{"formula": "hafnium(IV) oxide", "sg": "No. 29", "case": "+1.5% biaxial strain in the (001) plane", "xc": "rev-vdW-DF2", "orientationally averaged effective hole mass (harmonic average) [mₑ]": 1.869}
{"formula": "lithium bromide", "sg": "No. 194", "xc": "RPBE+D3", "remark": "doubtful", "orientationally averaged effective hole mass (harmonic average) [mₑ]": 1.624}
{"formula": "TaLaCa2O6", "sg": "No. 25", "case": "at 2 GPa", "xc": "mBJ", "remark": "doubtful", "orientationally averaged effective hole mass (harmonic average) [mₑ]": 3.876}
{"formula": "Sc2S2Se", "sg": "No. 164", "xc": "RPBE", "remark": "doubtful", "orientationally averaged effective hole mass (harmonic average) [mₑ]": 1.188}
{"formula": "As3Ga2AlN6", "sg": "No. 8", "xc": "PBE", "remark": "doubtful", "orientationally averaged effective hole mass (harmonic average) [mₑ]": 1.196}
{"formula": "SnTiSr2O6", "sg": "No. 87", "case": "on the lattice of Sr2HfSnO6", "xc": "LDA", "remark": "doubtful", "orientationally averaged effective hole mass (harmonic average) [mₑ]": 1.820}
{"formula": "GeSc2Se2Te2", "sg": "No. 119", "case": "+1% biaxial strain in the (001) plane", "xc": "mBJ", "orientationally averaged effective hole mass (harmonic average) [mₑ]": 0.251}
{"formula": "Zr2ScKO6", "sg": "No. 25", "xc": "r2SCAN", "remark": "doubtful", "orientationally averaged effective hole mass (harmonic average) [mₑ]": 2.420}